{"formula": "180° domain wall on (010) in polar orthorhombic (Pca21) Zr₀.₉₈₆Si₀.₀₁₄O₂", "case": "with the tetragonal pattern kept and the polar layers in register, one random arrangement of 216 sites", "xc": "r²SCAN on r²SCAN+rVV10 geometries", "remark": "not checked against measurements; a lower form on the path isn't counted", "wall energy [mJ/m²]": 204}
{"formula": "the 180° domain wall on (21-30) in wurtzite CdSe", "case": "an IDB* with a kink every 2½ cells, whose step moves those kinks", "xc": "LDA on r²SCAN+rVV10 geometries", "remark": "not checked against measurements", "wall energy [mJ/m²]": 126.3, "barrier for the whole wall to move one step [mJ/m²]": 70.3}
{"formula": "the 180° domain wall on (21-30) in wurtzite GaN", "case": "an IDB* with a kink every 2½ cells, whose step moves those kinks, at +5% biaxial strain across the polar axis", "xc": "LDA on r²SCAN+rVV10 geometries", "remark": "not checked against measurements", "wall energy [mJ/m²]": 286.1, "barrier for the whole wall to move one step [mJ/m²]": 148.8}
{"formula": "the 180° domain wall on (010) in polar orthorhombic (Pca21) Hf0.5Zr0.5O2", "case": "with the tetragonal pattern kept and the polar layers in register, cations ordered in planes that alternate along b", "xc": "r²SCAN+rVV10", "remark": "not checked against measurements", "wall energy [mJ/m²]": 368.5, "barrier for the whole wall to move one step (with oxygen staying in its cation tetrahedron) [mJ/m²]": 49.9, "field that removes the barrier for the whole wall to move at 0 K (with oxygen staying in its cation tetrahedron) [MV/cm]": 1.8, "change in polarization across the wall (with oxygen staying in its cation tetrahedron) [μC/cm²]": 108.1, "expansion across the wall [pm]": 9}
{"formula": "the 180° domain wall on (100) in polar orthorhombic (Pca21) HfO2", "case": "with the tetragonal pattern reversed and the polar layers shifted by half a cell", "xc": "GGA-PBEsol", "remark": "not checked against measurements", "wall energy [mJ/m²]": 813.2, "barrier for the whole wall to move one step (with oxygen staying in its cation tetrahedron) [mJ/m²]": 319.6, "change in polarization across the wall (with oxygen staying in its cation tetrahedron) [μC/cm²]": 108.7}
{"formula": "180° polarization domain wall on (213̄0) in wurtzite-structure Al₀.₉₁₇B₀.₀₈₃N", "case": "an IDB* with a kink every 2½ cells, whose step moves those kinks, one random arrangement of 216 sites", "xc": "PBEsol on r²SCAN+rVV10 geometries", "remark": "not checked against measurements", "wall energy [mJ/m²]": 278}
{"formula": "180° polarization domain wall on (101̄0) in wurtzite-structure ZnO", "case": "the zigzag inversion boundary IDB*, at -4% biaxial strain across the polar axis", "xc": "HSE06 on r²SCAN+rVV10 geometries", "remark": "not checked against measurements", "wall energy [mJ/m²]": 176.8, "barrier for the whole wall to move one step [mJ/m²]": 380.6}
{"formula": "180° domain wall on (010) in polar orthorhombic (Pca21) Hf₀.₅₀₀Zr₀.₅₀₀O₂", "case": "with the tetragonal pattern kept and the polar layers in register, one random arrangement of 216 sites", "xc": "PBEsol on r²SCAN+rVV10 geometries", "remark": "not checked against measurements", "wall energy [mJ/m²]": 350, "mean barrier for the wall to move one step, held flat (with oxygen staying in its cation tetrahedron) [mJ/m²]": 39}
{"formula": "the 180° domain wall on (21-30) in wurtzite Ga0.565Sc0.435N", "case": "an IDB* with a kink every 2½ cells, whose step moves those kinks, one random arrangement of 216 sites", "xc": "r²SCAN on r²SCAN+rVV10 geometries", "remark": "not checked against measurements", "wall energy [mJ/m²]": 212}
{"formula": "the 180° domain wall on (10-10) in wurtzite MgS", "case": "the zigzag inversion boundary IDB*", "xc": "r²SCAN+rVV10", "remark": "not checked against measurements", "wall energy [mJ/m²]": 90.6, "barrier for the whole wall to move one step [mJ/m²]": 190.9, "field that removes the barrier for the whole wall to move at 0 K [MV/cm]": 21, "change in polarization across the wall [μC/cm²]": 109.3}
{"formula": "180° domain wall on (010) in polar orthorhombic (Pca21) Hf₀.₈₇₅Ce₀.₁₂₅O₂", "case": "with the tetragonal pattern kept and the polar layers in register, one random arrangement of 216 sites", "xc": "r²SCAN on r²SCAN+rVV10 geometries", "remark": "not checked against measurements", "wall energy [mJ/m²]": 286, "mean barrier for the wall to move one step, held flat (with oxygen staying in its cation tetrahedron) [mJ/m²]": 40}
{"formula": "180° polarization domain wall on (101̄0) in wurtzite-structure Zn₀.₉₁₇Cd₀.₀₈₃O", "case": "the zigzag inversion boundary IDB*, one random arrangement of 216 sites", "xc": "HSE06 on r²SCAN+rVV10 geometries", "remark": "not checked against measurements", "wall energy [mJ/m²]": 129, "mean barrier for the wall to move one step, held flat [mJ/m²]": 241}
{"formula": "180° polarization domain wall on (101̄0) in wurtzite-structure Al₀.₇₅₀Yb₀.₂₅₀N", "case": "the zigzag inversion boundary IDB*, one random arrangement of 216 sites", "xc": "PBEsol on r²SCAN+rVV10 geometries", "remark": "not checked against measurements", "wall energy [mJ/m²]": 132, "mean barrier for the wall to move one step, held flat [mJ/m²]": 370}
{"formula": "180° domain wall on (010) in polar orthorhombic (Pca21) ZrO₂", "case": "with the tetragonal pattern reversed and the polar layers shifted by half a cell, at -1% biaxial strain across the polar axis", "xc": "LDA on r²SCAN+rVV10 geometries", "remark": "not checked against measurements; the cell's two walls differ", "wall energy [mJ/m²]": 266, "barrier for the whole wall to move one step (with oxygen staying in its cation tetrahedron) [mJ/m²]": 282.3}
{"formula": "180° domain wall on (010) in polar orthorhombic (Pca21) Zr₀.₇₅₀Ce₀.₂₅₀O₂", "case": "with the tetragonal pattern reversed and the polar layers in register, which is locally Pbca, one random arrangement of 168 sites", "xc": "LDA on r²SCAN+rVV10 geometries", "remark": "not checked against measurements", "wall energy [mJ/m²]": 8, "mean barrier for the wall to move one step, held flat (with oxygen crossing the cation plane) [mJ/m²]": 343}
{"formula": "(100) 180° DW in the tetragonal phase of BaTiO₃", "case": "with a and b clamped to SrTiO3", "xc": "r²SCAN", "remark": "not checked against measurements", "wall energy [mJ/m²]": 24.2, "barrier for the whole wall to move one step [mJ/m²]": 137.6, "change in polarization across the wall [μC/cm²]": 99.5}
{"formula": "the 180° domain wall on (10-10) in wurtzite Al0.833Sc0.083Ga0.083N", "case": "the zigzag inversion boundary IDB*, one random arrangement of 216 sites", "xc": "r²SCAN+rVV10", "remark": "not checked against measurements", "wall energy [mJ/m²]": 240, "mean barrier for the wall to move one step, held flat [mJ/m²]": 524}
{"formula": "180° polarization domain wall on (101̄0) in wurtzite-structure Ga₀.₅₈₃Y₀.₄₁₇N", "case": "the zigzag inversion boundary IDB*, one random arrangement of 216 sites", "xc": "r²SCAN+rVV10", "remark": "not checked against measurements; the walls aren't all flat", "wall energy [mJ/m²]": 156, "mean barrier for the wall to move one step, held flat [mJ/m²]": 214}
{"formula": "180° polarization domain wall on (112̄0) in wurtzite-structure Al₀.₆₆₇Ga₀.₃₃₃N", "case": "the armchair inversion boundary, one random arrangement of 240 sites", "xc": "r²SCAN on r²SCAN+rVV10 geometries", "remark": "not checked against measurements", "wall energy [mJ/m²]": 318, "mean barrier for the wall to move one step, held flat [mJ/m²]": 319}
{"formula": "the 180° domain wall on (11-20) in wurtzite AlN", "case": "the armchair inversion boundary, at +4% biaxial strain across the polar axis", "xc": "r²SCAN+rVV10", "remark": "not checked against measurements", "wall energy [mJ/m²]": 240, "barrier for the whole wall to move one step [mJ/m²]": 196.5, "field that removes the barrier for the whole wall to move at 0 K [MV/cm]": 18, "change in polarization across the wall [μC/cm²]": 232.2}
{"formula": "180° polarization domain wall on (112̄0) in wurtzite-structure Al₀.₆₆₇Sc₀.₁₆₇Ga₀.₁₆₇N", "case": "the armchair inversion boundary, one random arrangement of 240 sites", "xc": "PBEsol on r²SCAN+rVV10 geometries", "remark": "not checked against measurements", "wall energy [mJ/m²]": 249, "mean barrier for the wall to move one step, held flat [mJ/m²]": 229}
{"formula": "the 180° domain wall on (010) in polar orthorhombic (Pca21) Hf0.917Y0.042Nb0.042O2", "case": "with the tetragonal pattern kept and the polar layers in register, one random arrangement of 216 sites", "xc": "r²SCAN on r²SCAN+rVV10 geometries", "remark": "not checked against measurements; the walls aren't all flat", "wall energy [mJ/m²]": 338, "mean barrier for the wall to move one step, held flat (with oxygen staying in its cation tetrahedron) [mJ/m²]": 83}
{"formula": "180° polarization domain wall on (213̄0) in wurtzite-structure LiI", "case": "an IDB* with a kink every 2½ cells, whose step moves those kinks", "xc": "GGA-PBEsol", "remark": "not checked against measurements", "wall energy [mJ/m²]": 26.2, "barrier for the whole wall to move one step [mJ/m²]": 19.8, "change in polarization across the wall [μC/cm²]": 44.6}
{"formula": "180° domain wall on (010) in polar orthorhombic (Pca21) Hf₀.₃₇₅Zr₀.₆₂₅O₂", "case": "with the tetragonal pattern reversed and the polar layers in register, which is locally Pbca, one random arrangement of 168 sites", "xc": "PBEsol on r²SCAN+rVV10 geometries", "remark": "not checked against measurements", "wall energy [mJ/m²]": -19, "mean barrier for the wall to move one step, held flat (with oxygen crossing the cation plane) [mJ/m²]": 228}
{"formula": "180° polarization domain wall on (213̄0) in wurtzite-structure CuI", "case": "an IDB* with a kink every 2½ cells, whose step moves those kinks, at +3% biaxial strain across the polar axis", "xc": "LDA on r²SCAN+rVV10 geometries", "remark": "not checked against measurements", "wall energy [mJ/m²]": 53.6, "barrier for the whole wall to move one step [mJ/m²]": 48.6}
{"formula": "180° polarization domain wall on (112̄0) in wurtzite-structure Al₀.₉₁₇La₀.₀₈₃N", "case": "the armchair inversion boundary, one random arrangement of 240 sites", "xc": "r²SCAN+rVV10", "remark": "not checked against measurements", "wall energy [mJ/m²]": 233, "mean barrier for the wall to move one step, held flat [mJ/m²]": 276}
{"formula": "180° polarization domain wall on (112̄0) in wurtzite-structure Al₀.₄₁₇Ga₀.₅₈₃N", "case": "the armchair inversion boundary, one random arrangement of 240 sites", "xc": "r²SCAN+rVV10", "remark": "not checked against measurements", "wall energy [mJ/m²]": 360, "mean barrier for the wall to move one step, held flat [mJ/m²]": 333}
{"formula": "180° polarization domain wall on (101̄0) in wurtzite-structure Zn₀.₈₃₃Ca₀.₁₆₇O", "case": "the zigzag inversion boundary IDB*, one random arrangement of 216 sites", "xc": "LDA on r²SCAN+rVV10 geometries", "remark": "not checked against measurements", "wall energy [mJ/m²]": 149}
{"formula": "180° polarization domain wall on (112̄0) in wurtzite-structure BeO", "case": "the armchair inversion boundary, at -2% biaxial strain across the polar axis", "xc": "GGA-PBEsol", "remark": "not checked against measurements", "wall energy [mJ/m²]": 281.6, "barrier for the whole wall to move one step [mJ/m²]": 321.3, "change in polarization across the wall [μC/cm²]": 260.5}
{"formula": "180° polarization domain wall on (112̄0) in wurtzite-structure Al₀.₈₃₃Gd₀.₁₆₇N", "case": "the armchair inversion boundary, one random arrangement of 240 sites", "xc": "HSE06 on r²SCAN+rVV10 geometries", "remark": "not checked against measurements", "wall energy [mJ/m²]": 239}
{"formula": "180° polarization domain wall on (213̄0) in wurtzite-structure Zn₀.₉₁₇Mg₀.₀₈₃O", "case": "an IDB* with a kink every 2½ cells, whose step moves those kinks, one random arrangement of 216 sites", "xc": "HSE06 on r²SCAN+rVV10 geometries", "remark": "not checked against measurements", "wall energy [mJ/m²]": 159}
{"formula": "180° domain wall on (010) in polar orthorhombic (Pca21) Zr₀.₉₂₉Ce₀.₀₇₁O₂", "case": "with the tetragonal pattern reversed and the polar layers in register, which is locally Pbca, one random arrangement of 168 sites", "xc": "LDA on r²SCAN+rVV10 geometries", "remark": "not checked against measurements", "wall energy [mJ/m²]": -29, "mean barrier for the wall to move one step, held flat (with oxygen crossing the cation plane) [mJ/m²]": 232}